First-principles data

r2SCAN+rVV10 run on ordered Mg0.2Zn0.8Te (I-4) finished: magnetic moment = 0.0 μB/atom
DFT (PBE) run on sodium ditungstate (Na2W2O7) (C2/m) finished: crystallographic density D_x = 4.83 g/cc, E_coh per atom = 5.88 eV/atom